Simulation summary

Calculations on an O atom (bonded to 1 Ga and 2 Zn; 3.93 Å from the defect) at an O vacancy (charge +2; the missing O was bonded to 3 In and 1 Ga; nearest metals Ga at 2.1 Å, In at 2.3 Å, In at 2.4 Å, In at 2.5 Å and Zn at 3.1 Å) in amorphous InGaZnO4 with HSE06 on r²SCAN geometries (remark: such values missed their lab check; a learned potential made the glass; includes a lasting rearrangement of the glass) yield a ¹⁷O QCC (C_Q) of -2.73 MHz.